hybrid DFT (HSE06) run on Ag2InAlTe4 (I-4), Ag on In's site finished: charge-state transition level (−2/−1) referenced to the VBM = 0.72 eV, charge-state transition level (−2/−1) under the CBM = 0.80 eV
r²SCAN+rVV10 run on monoclinic iridium(V) fluoride (C2/c) finished: V/N = 12.6 Å3/atom
DFT (r2SCAN) run on tetragonal AlGa2Nb (I-4m2), (001)-oriented surface, outermost layer NbGa, subsurface GaAl finished: work function φ = 4.39 eV
DFT (r2SCAN) run on triclinic Nb2O11Sr6 (P1) finished: heat of formation = -3.15 eV per atom
DFT (r2SCAN) run on spurrite CCa5O11Si2, (010)-oriented surface, outermost layer a half layer of Ca4O2, subsurface CaO2, CaO4, O2C, SiO, Ca2Si2O2, SiO, O2C, CaO4, CaO2, Ca4O2 and CaO2 finished: outward shift δz of outer Ca atoms with respect to mid-slab = -0.23 Å, outward shift δz of outer O atoms with respect to mid-slab = 0.02 Å
r²SCAN+rVV10 run on Pb0.875Fe0.125S (Fm-3m), random alloy finished: site-averaged size of the atomic-sphere spin moment on iron = 3.35 μB
r²SCAN+rVV10 run on orthorhombic La4PSe3 (Cmmm), (110)-oriented surface, outermost layer a half layer of Se, subsurface 2 La finished: work function φ = 4.06 eV
hybrid DFT (HSE06) run on monoclinic hafnium zirconate (Pc), complex of Al on the Zr site and Ti on the Hf site, alloy with ordered site occupancy (remark: the host may rearrange around Al_Zr–Ti_Hf(+2); the host may rearrange around Al_Zr(+1); the host may rearrange around Ti_Hf(+2)) finished: binding energy E_b for Fermi level at the host's own trapped hole's level (isolated defects minus complex) = 0.06 eV
DFT (r2SCAN) run on Mg0.938Cr0.062O (Fm-3m), random alloy finished: V/N = 9.4 Å3/atom
r²SCAN+rVV10 run on TlSbTe2 (R-3m), (10-14) surface, ending in Te over TlSb finished: outward shift δz of outer Te atoms with respect to mid-slab = -0.04 Å
DD-RSH-CAM run on BaZnF4 (Cmc21), Zn on Ba's site finished: charge-state transition level (−2/0) referenced to the VBM = 8.79 eV, charge-state transition level (−2/0) under the CBM = 2.39 eV
r²SCAN+rVV10 run on Y3Zr3FeSb2 (P-62m), random alloy (remark: The cell didn't keep the structure that is given, since the atoms of one kind of site moved 0.24 Å together, so its values are those of a distorted form) finished: heat of formation = -0.53 eV per atom
hybrid DFT (HSE06) run on bixbyite diindium trioxide, complex of C on the O site and Si on the In site (remark: C_O–Si_In(+5) has rearranged away from the named sites; C_O–Si_In(+5) may not be converged; C_O–Si_In(+4) has rearranged away from the named sites) finished: charge-state transition level (+4/+5) referenced to the VBM = 1.92 eV, charge-state transition level (+4/+5) under the CBM = 0.68 eV
DD-RSH-CAM run on wurtzite beryllium monoxide (P63mc), Li on the Be site (remark: further charges may be stable) finished: emission bandwidth at room temperature for electron capture by a center of charge 0 = 1.04 eV
r²SCAN+rVV10 run on orthorhombic BrDyS (Pmmn), (013)-oriented surface, outermost layer Br, subsurface a half layer of S, Dy and Br finished: E_surf = 0.30 J/m2
r²SCAN+rVV10 run on SiAs (R-3m) finished: vertical distance between the top and bottom atoms of a layer = 4.46 Å, relaxation strain of the exfoliated layer = 0.0 %, interlayer spacing in the crystal = 7.79 Å, shortest interlayer contact = 3.94 Å